First-principles data

DFT-HSE06 predicts that a substitutional sulfur impurity at the bromine site in a sheet of InBiPBr (doped with 11.1% sulfur, biaxially strained in-plane by +2%) (remark: doubtful: the k-mesh, or the interpolation on it, may be too coarse) has a cell spin magnetic moment of 1 μB and a maximum spin magnetic moment on a single atom of 0.113 μB.

DFT-PBE predicts that Al substituting for Si in Mg2SnSiO6 [R3] (1 in 7) has a cell spin magnetic moment of 0.982 μB and a maximum spin magnetic moment on a single atom of 0.040 μB.

DFT-PBE predicts that Cu substituting for Zn (site 5 of 5) in MgZn5O6 [Cm] (1 in 15) has a cell spin magnetic moment of 1 μB and a maximum spin magnetic moment on a single atom of 0.561 μB.

DFT-PBE predicts that a substitutional antimony impurity at the silicon site in α-quartz silica (doped with 11.1% antimony) has a cell spin magnetic moment of 1 μB and a maximum spin magnetic moment on a single atom of 0.489 μB.

DFT-PBEsol predicts that a substitutional carbon impurity at the nitrogen site (next to 6 Sc) in monoclinic scandium aluminum nitride Sc₅AlN₆ [C2/m] (1/12 substitution) (remark: doubtful) has a cell spin magnetic moment of 0.002 μB and a maximum spin magnetic moment on a single atom of 0.001 μB.

DFT-PBEsol predicts that a substitutional phosphorus impurity at the sulfur site (site 2 of 2) in trigonal Zn₃S₂Se [P3m1] (1/8 substitution) (remark: doubtful) has a cell spin magnetic moment of 0.200 μB and a maximum spin magnetic moment on a single atom of 0.027 μB.

DFT-PBEsol gives a substitutional bismuth impurity at the tungsten site in hexagonal tungsten molybdenum oxide WMoO₄ [P6̄m2] (1/4 substitution) (remark: doubtful) a cell spin magnetic moment of 0.312 μB and a maximum spin magnetic moment on a single atom of 0.026 μB.

rev-vdW-DF2 predicts that a neutral fluorine interstitial in orthorhombic tungsten molybdenum oxide WMoO₆ [Amm2] (32 atoms per supercell) has a cell spin magnetic moment of 1 μB and a maximum spin magnetic moment on a single atom of 0.375 μB.